First-principles data

With r2SCAN, we obtain for CaInNaPt₂ in No. 44 a ΔHf of -0.71 eV atom⁻¹. With HSE06, we obtain for FeTe in Cmme a calculated lowest direct bandgap of 1.13 eV. In the lab, AlLiO4Si (eucryptite) shows a formation enthalpy of -2115 kJ/mol (298 K). With r2SCAN, we obtain for AlLiO₄Si in No. 74 a ΔHf of -2.95 eV atom⁻¹. With r2SCAN, we obtain for FeMnP in No. 186 a net magnetic moment μ of 0.00 μB/atom. Calculations on platinum manganese in No. 74 with r2SCAN yield a net magnetic moment μ of 0.00 μB/atom. Calculations on CsCl-type HfPd with PBE yield a compression modulus of 151 GPa. With r2SCAN, we obtain for Rb2PdH2 in I4/mmm a mass density of 3.92 g/cm3, an energy above the convex hull of competing phases of -21 meV per atom and a crystal binding energy relative to isolated atoms of 2.34 eV atom⁻¹. With r2SCAN, we obtain for ScAl2CON in R-3m a net magnetic moment μ of 0.00 μB/atom.